Simulation summary

We ran PBEsol on Co$_2$PtNiAl$_2$ (P4mm) and found that its transverse speed of sound in a polycrystal is 3.082 km/s and its elastic Debye temperature is 449.6 K.